Computed values

| Formula | Symmetry | Case | Method | Remark | Direct nonradiative multiphonon hole capture cross section at room temperature, initial charge state -2 [cm²] |
|---|---|---|---|---|---|
| 4H-CSi | P63mc | boron-for-carbon substitution complexed with a magnesium-for-silicon substitution, on the quasi-cubic site of C and the quasi-cubic site of Si, net spin 0 μB at charge -1 and 1 μB at charge -2, in a metastable form at charge -1 | r2SCAN + one-dimensional multiphonon theory with HSE06 coupling | other routes probably dominate; depends on where the coupling is taken; such values missed their lab check badly, and real capture can be far faster | 1.3e-20 |